crystal  space group  system  theory  computed band gap Eg [eV]  experimental value
TiSiO4  P-421m  -  DFT (r2SCAN)  2.0  -
yttrium scandium indium nitride YSc3InN5  Cmcm  -  revPBE  0.4  -
titanium oxide TiO2  Fd-3m  -  HSEsol  4.7  TiO2 (phase not stated): band gap = 3.0 eV (298 K)
gold bismuth hydride AuBiH4  Cmmm  at 3 GPa  PBE+D3(BJ)  0.0  -
aluminum nitride AlN  -  free-standing 2D crystal, +0.8% uniaxial strain along a shortest lattice vector  PBE0@PBE  4.8  -
zinc cadmium scandium oxide ZnCdSc4O8  F-43m  on the lattice of ZnCdIn4O8  hybrid DFT (HSE06)  4.4  -
PbZnSeTe  P3m1  -  mBJ  1.4  -
tetragonal HfO2  -  at 6 GPa  GW (G0W0 from PBE)  6.3  HfO2 (monoclinic, P21/c) at ambient pressure: band gap = 5.8 eV
LiBaF3  Pm-3m  +3% shear strain between [110] and [001]  HSE06@PBE  8.8  unstrained LiBaF3 (Pm-3m): band gap = 9.8 eV
hafnium zirconium titanium oxide HfZr2TiO8  Cmm2  -  WC  2.5  -
Ba6SiGeO10  I-42m  -  DFT (PBEsol)  3.1  -
LiMnSeTe  Cm  -  DFT (PBEsol)  0.0  -